Calculated properties

otavite (CdCO3) (R-3c) was studied in DFT (PBEsol), where its highest Gamma-point phonon wavenumber of the calculated cell equals 1389 1/cm. VLu2PO8 (No. 119) was studied in WC (remark: doubtful: it includes the strain energy of another functional's geometry), where its ΔE_mix vs. I41/amd LuPO4 and I41/amd LuVO4 equals 6.788 meV atom⁻¹.